First-principles data

Within r2SCAN meta-GGA, monoclinic HfPd8Ga2 in C2/m, monoclinic is found to have an electric field gradient V_zz at Hf of -4.24 ×10²¹ V/m², an EFG asymmetry parameter η at the Hf site of 0.41, a magnitude of e²qQ/h at the Hf site of 345 MHz, a highest ν_NQR(Hf) of 72.7 MHz, an electric field gradient V_zz at Ga of 4.42 ×10²¹ V/m² and an EFG asymmetry parameter η at the Ga site of 0.70. hexagonal Sc4InN2S in P-6m2, hexagonal was studied in r2SCAN meta-GGA, where its electric field gradient V_zz at In equals -28.2 ×10²¹ V/m², its EFG asymmetry parameter η at the In site equals 0.00, its magnitude of e²qQ/h at the In site equals 526 MHz, its highest ν_NQR(In) equals 87.7 MHz, its electric field gradient V_zz at N equals 0.16 ×10²¹ V/m² and its EFG asymmetry parameter η at the N site equals 0.00. Within r2SCAN+U, trigonal BaNpTcO6 in P312, trigonal is found to have an electric field gradient V_zz at Ba of -11.9 ×10²¹ V/m², an EFG asymmetry parameter η at the Ba site of 0.00, a magnitude of e²qQ/h at the Ba site of 68.0 MHz, a highest ν_NQR(Ba) of 34.0 MHz, an electric field gradient V_zz at Tc of 0.40 ×10²¹ V/m² and an EFG asymmetry parameter η at the Tc site of 0.00. Within r2SCAN+U+rVV10, monoclinic Co3CrO8 in C2/m, monoclinic is found to have an electric field gradient V_zz at Cr of 9.65 ×10²¹ V/m², an EFG asymmetry parameter η at the Cr site of 0.97, a magnitude of e²qQ/h at the Cr site of 35.0 MHz and a highest ν_NQR(Cr) of 20.1 MHz. cubic K2Pb2O3 in I213, cubic was studied in r2SCAN meta-GGA, where its electric field gradient V_zz at O equals 9.49 ×10²¹ V/m², its EFG asymmetry parameter η at the O site equals 0.06, its magnitude of e²qQ/h at the O site equals 5.88 MHz and its highest ν_NQR(O) equals 1.76 MHz. orthorhombic Ca2Pd2GaAl in Ibam, orthorhombic was studied in r2SCAN meta-GGA, where its electric field gradient V_zz at Al equals 0.78 ×10²¹ V/m², its EFG asymmetry parameter η at the Al site equals 0.79, its magnitude of e²qQ/h at the Al site equals 2.77 MHz and its highest ν_NQR(Al) equals 0.759 MHz. Ag2PdF4 in P21/c was studied in r2SCAN meta-GGA, where its electric field gradient V_zz at Ag equals 3.34 ×10²¹ V/m² and its EFG asymmetry parameter η at the Ag site equals 0.94. tetragonal Y4SnBi2 in I-42d, tetragonal was studied in r2SCAN+rVV10, where its electric field gradient V_zz at Y equals 1.36 ×10²¹ V/m², its EFG asymmetry parameter η at the Y site equals 0.28, its electric field gradient V_zz at Sn equals 6.81 ×10²¹ V/m², its EFG asymmetry parameter η at the Sn site equals 0.00, its electric field gradient V_zz at Bi equals 17.2 ×10²¹ V/m² and its EFG asymmetry parameter η at the Bi site equals 0.45.